formula	system	functional	remark	energy of the heaped or upright form less the flat-lying form [eV]
clean TiN(100) surface with an adsorbed Cu_6 cluster	no reaction with the surface	r²SCAN+rVV10	this method missed its lab check; the flat form isn't level	-0.56
Pt3 cluster on freestanding monolayer MoS2 with one in 16 top S atoms missing	no reaction with the surface	r²SCAN+rVV10	this method missed its lab check	0.78
a 4-atom In cluster on hydroxylated α-Al2O3(0001), with 15.3 bridging OH per nm²	unreacted with the surface	rev-vdW-DF2	the same calculation in r2SCAN+rVV10 missed its lab check	0.42
Cu_n cluster (n = 3) on silylated α-cristobalite SiO2(101) (OSiMe3 coverage 2.4 nm⁻², OH coverage 2.4 nm⁻²)	no reaction with the surface	rev-vdW-DF2	the same calculation in r2SCAN+rVV10 missed its lab check; may include a change of the surface itself; an atom lies within the surface; the flat form isn't level	-0.26
a 3-atom Mn cluster on bare monoclinic HfO2(-111)	unreacted with the surface	r²SCAN+rVV10	this method missed its lab check	0.73
clean GaN(10-10) surface with an adsorbed Ni_6 cluster	no reaction with the surface	rev-vdW-DF2	the same calculation in r2SCAN+rVV10 missed its lab check; the flat form isn't level	0.17
a 4-atom Cu cluster on bare β-Si3N4(0001)	unreacted with the surface	HSE06+D3(BJ)//r²SCAN+rVV10	the same calculation in r2SCAN+rVV10 missed its lab check; the program warned about an electronic state; the surface is metastable, as it has a lower form	0.84